Simulation summary

(100)-oriented Na$_3$VBr$_6$ surface (C2), 6.7 Å film | HSE | net spin moment 0.20 Bohr magnetons per atom
CoNiCu$_3$ (R3m) | r²SCAN | net spin moment 0.43 Bohr magnetons per atom